First-principles data

We ran r²SCAN on KSi3As3 [Pbam] and found that its rigidity modulus is 21 GPa and its modulus of elasticity is 51 GPa. We ran r2SCAN+rVV10 on R-13 [No. 36] and found that its rigidity modulus is 5 GPa and its modulus of elasticity is 12 GPa. We ran r²SCAN on NiIrSi [No. 62] and found that its rigidity modulus is 78 GPa and its modulus of elasticity is 211 GPa. We ran r2SCAN+rVV10 on Li4Ge5O12 [No. 2] and found that its rigidity modulus is 65 GPa and its modulus of elasticity is 159 GPa. We ran r2SCAN+rVV10 on Sr4As3 [Pbam] and found that its rigidity modulus is 25 GPa and its modulus of elasticity is 61 GPa. We ran r2SCAN+rVV10 on Cd2Si2BiP3 [No. 5] and found that its rigidity modulus is 32 GPa and its modulus of elasticity is 84 GPa. We ran r2SCAN+rVV10 on Ti3Hg3O [Fd-3m] and found that its rigidity modulus is 35 GPa and its modulus of elasticity is 96 GPa. We ran r²SCAN on Y4SbS2 [No. 63] and found that its rigidity modulus is 42 GPa and its modulus of elasticity is 107 GPa. When MgMo2O4 [No. 119] is calculated with r²SCAN, the rigidity modulus is 67 GPa and the modulus of elasticity is 177 GPa. When SrMn7O12 [No. 204] is calculated with r²SCAN, the rigidity modulus is 91 GPa and the modulus of elasticity is 238 GPa. We ran r²SCAN on Ti5Sn3O [P63/mcm] and found that its rigidity modulus is 69 GPa and its modulus of elasticity is 177 GPa. We ran r²SCAN on Ti6SiN4 [No. 63] and found that its rigidity modulus is 133 GPa and its modulus of elasticity is 332 GPa. When Ti2As [No. 139] is calculated with r²SCAN, the rigidity modulus is 66 GPa and the modulus of elasticity is 172 GPa. We ran r²SCAN on tantalum dioxide [No. 14] and found that its rigidity modulus is 96 GPa and its modulus of elasticity is 255 GPa. When YTeF [No. 63] is calculated with r²SCAN, the rigidity modulus is 25 GPa and the modulus of elasticity is 65 GPa. When silver indium telluride [No. 122] is calculated with r²SCAN, the rigidity modulus is 14 GPa and the modulus of elasticity is 38 GPa.